Simulation summary

Crystal, Space group, Method, Calculated band gap [eV]
RuRhGaGe2, #54, HSE, 0.3